First-principles data

Q: What does LAK on r2SCAN geometries give for an O atom (bonded to 1 In, 1 Ga and 2 Zn; 3.33 Å from the defect) at interstitial H (charge -1; as a hydroxyl; nearest metals Ga at 2.6 Å, Ga at 2.7 Å, Zn at 2.8 Å, In at 2.9 Å and In at 3.0 Å) in low-density a-InGaZnO$_4$ (ρ = 5.53 g/cm³) (remark: such values missed their lab check; a learned potential made the glass; metals trap two of the electrons, and in HSE06 such forms are almost never as stable as charge +1; includes a lasting rearrangement of the glass; the sign means little, as η is near 1)?
A: The quadrupole coupling C_Q of ¹⁷O is 2.34 MHz.